Simulation summary

compound	symmetry	functional	theoretical band gap [eV]
CaLa2ZrO6	R3, #146	PBEsol+U	4.37